r2SCAN meta-GGA predicts that Cu2Ca3O4Cl2 (I4/mmm, tetragonal) (ε_[001] = -2.4%, uniaxial) has an average DOS within approximately ±0.4 eV of the Fermi level of 0.140 states/eV per atom, an E_strain of 1.349 meV/atom and a tension-positive uniaxial stress of -1.423 GPa.